Computed values

- C15H11NO4S in P-1: r2SCAN+rVV10 shifted to the HSE06 gap refractive index at 589 nm (at 60° from c) 1.57, refractive index at 589 nm (at 20° from b) 2.08, refractive index at 589 nm (at 25° from a) 2.24